| crystal | symmetry | system | functional | remark | result |
|---|---|---|---|---|---|
| rutile titanium dioxide | P4_2/mnm, tetragonal | uniaxial strain ε = +1% along [001] | LDA | - | energy relative to the unstrained cell 1.231 meV/atom; uniaxial stress, positive in tension 3.998 GPa |
| ordered Ga0.75Al0.25As | Cm, monoclinic | -3% equibiaxial strain in (010) | MACE-MPA-0 (machine-learned potential) | - | energy relative to the unstrained cell 18.30 meV/atom; mean in-plane stress, positive in tension -4.132 GPa |
| V2TaNbO8 | C2/m, monoclinic | uniaxial strain ε = -3% along [100] | MACE-MPA-0 (machine-learned potential) | - | energy relative to the unstrained cell 3.756 meV/atom; uniaxial stress, positive in tension -3.365 GPa |
| W2MoS5Se | - | sheet, uniaxial strain of -1% parallel to the shortest primitive vector | Stillinger-Weber (force field) | - | energy relative to the unstrained cell 1.024 meV/atom; uniaxial stress, positive in tension -1.148 N/m |
| Fe2Co2PtNi | P4mm, tetragonal | +3.6% equibiaxial strain in (001) | SevenNet-0 (machine-learned potential) | - | energy relative to the unstrained cell 4.251 meV/atom; mean in-plane stress, positive in tension 1.170 GPa |
| Cd5S2SeTe2 | R3m, rhombohedral | -2.25% [0001] uniaxial strain, lateral dimensions fixed | GGA-PBEsol | - | energy relative to the unstrained cell 3.729 meV/atom; uniaxial stress, positive in tension -1.841 GPa |
| ordered Ge0.75Si0.25 | R3m, rhombohedral | sheared by +3.6% between the [0001] and [11-20] axes | GGA-PBE | - | energy relative to the unstrained cell 4.318 meV/atom; shear stress 1.663 GPa |
| Sr2HfTiO6 | P4/mmm | +2% biaxial strain in the (001) plane | GGA-PBEsol | doubtful | energy relative to the unstrained cell 11.72 meV/atom |